First-principles data

## TiHg₂TeS (P3̄m1, trigonal)
DFT (r2SCAN) results
formation energy: -0.66 eV per atom

## Lu₄Rb₃CsO₈ (R3̄m, rhombohedral)
DFT (r2SCAN) results
net magnetization: 0.00 μB/atom

## GaNiSc₂ (1 1 0) surface (Fm3̄m, cubic)
DFT (r2SCAN) results
r2SCAN E_ads(CH₄, molecular): -0.16 eV

## ScY₄Si₃ (I4/mcm, tetragonal)
DFT (r2SCAN) results
formation energy: -0.75 eV per atom

## FeNi11Al4 (I4/mmm), interstitial H
DFT (r2SCAN) results
binding energy of a single interstitial H atom: 0.30 eV
partial atomic volume of a single added H atom: 1.9 Å^3
H-induced change in net cell magnetic moment (one atom added): -0.69 μ_B
decrease in total magnetic moment on adding one H atom: 0.69 μ_B

## Ga₂Rh₄ScLi (011̄8) surface (R3̄m, rhombohedral)
DFT (r2SCAN) results
WF: 4.19 eV

## PdCd₇Hg₈O₁₆ (C2/m, monoclinic)
hybrid DFT (HSE06) results
computed bandgap energy: 1.32 eV

## Bi₃Se₂S₂ (1 1 1) surface (C2/m, monoclinic)
RPBE results
remark: relaxed again to a c axis 7% longer than its try's
H adsorption energy (RPBE): 0.03 eV
RPBE adsorption energy of OH: -0.22 eV
ΔE(*H) − ΔE(*OH) (GGA-RPBE): 0.26 eV

## Hf₅Mg₂O₁₂ (P1̄, triclinic)
DFT (r2SCAN) results
high-frequency dielectric constant: 4.12
lowest zone-center optical phonon frequency: 93 cm^-1
max. Gamma-point phonon frequency (incl. LO/TO splitting): 769 cm^-1

## MgSi2O5 (C2/c)
hybrid DFT (HSE06) results
computed bandgap energy: 6.32 eV

## Co₈TeO₃₂S₇ (Cmm2, orthorhombic)
r2SCAN+U results
mean atomic volume: 11.5 Å³ per atom

## Hf₃ScCsN₅ (R3m, rhombohedral)
DFT (r2SCAN) results
mean atomic volume: 13.7 Å³ per atom

## CsCdZn3Ga3Al2Te3Se9 (P1)
hybrid DFT (HSE06) results
computed E_g^dir: 2.55 eV
computed E_gap with SO coupling: 2.41 eV

## Cd₃V₁₄C₇ (P3̄m1, trigonal)
DFT (r2SCAN) results
ρ: 6.57 g/cm3
cohesive energy: 5.54 eV per atom
DOS(E_F): 0.452 per eV per atom

## Sc6Pd7Al16 (Fm-3m)
DFT (r2SCAN) results
formation energy: -0.77 eV per atom

## Mg₁₄ScY (Amm2, orthorhombic)
DFT (r2SCAN) results
net magnetization: 0.00 μB/atom